Calculated properties

formula; space group; system; experiment; functional; remark; result
Ca2CdO3; P-3m1; -; -; SevenNet-0+D3(BJ) (machine-learned potential); -; volume 14 Å³ per atom
K2ZnSe2; Ibam; on the lattice of K2MnSe2; -; PET-OMat-S (machine-learned potential); -; bulk modulus 18 GPa
AgCu3Al3 intermetallic; R3m; -; -; HSE; -; density of states within about 0.2 eV of the Fermi level 0.256 states/eV per atom
CS2 (carbon disulfide); Pbcn; -; -; rVV10; doubtful; mean electron effective mass 1.23 electron masses
potassium nickel chloride (K2NiCl5); I4mm; on the lattice of Rb2NiCl5; -; r²SCAN; -; bulk modulus 10 GPa
calcium iron bismuth oxide (Ca2FeBiO6); C2/m; -; -; GGA-PBEsol; "not the ground state; doubtful"; formation energy -2.0 eV per atom
Pb3Hg2S4Se; I-4m2; -; -; HSE; -; computed smallest direct gap 1.380 eV
cadmium silver bismuth antimonide (Cd4Ag4Bi3Sb); I4mm; on the lattice of Mg4Ag4Bi3Sb; -; r²SCAN; -; "density of states within about 0.4 eV of the Fermi level 0.309 states/eV per atom; shear modulus (Hill average) 10.59 GPa; Young's modulus (Hill average) 30.27 GPa; elastic constant C11 81.06 GPa; elastic constant C12 60.80 GPa; elastic constant C13 67.80 GPa"
Ti2SnSSe5; Cm; -; -; r2SCAN+D3(BJ); -; "density 5.110 g/cm³; mean distance to the nearest neighbour 2.524 Å; lattice constant a 6.345 Å; lattice constant b 10.87 Å; lattice constant c 6.042 Å; β of the conventional cell 90.06 °"
W2Pt4Ni3; C2/m; +2.4% uniaxial strain along [100]; -; r²SCAN; -; "density of states within about 0.2 eV of the Fermi level 0.448 states/eV per atom; energy relative to the unstrained cell 6.349 meV/atom; uniaxial stress, positive in tension 6.039 GPa"
VNi intermetallic; P4/mmm; +1% uniaxial strain along [001]; -; HSE; -; computed band gap 0.0 eV
Au3NbSeTe3; R3m; -; -; MACE-MPA-0+D3(BJ) (machine-learned potential); -; bulk modulus 32 GPa
4H(a)-tantalum diselenide; -; +4.5% biaxial strain in the (0001) plane; unstrained TaSe2 (2H, P63/mmc): band gap 0 eV (a metal, no gap); TASK; -; computed band gap 0.0 eV
Ba2PtCu intermetallic; R3m; -; -; BEEF-vdW; -; formation energy -0.5 eV per atom
TbNiBi intermetallic; F-43m; -; -; MACE-MPA-0 (machine-learned potential); -; volume 23 Å³ per atom
Ti2Mo2Ru intermetallic; I4/mmm; -; -; MACE-MPA-0 (machine-learned potential); -; volume 15 Å³ per atom